ordered CuSi0.5Ge0.5O3 [No. 25] | PBEsol+SOC (remark: doubtful: it includes the strain energy of another functional's geometry) | energy of mixing from CuSiO3 and CuGeO3 in the Pmma structure: 18.66 meV/atom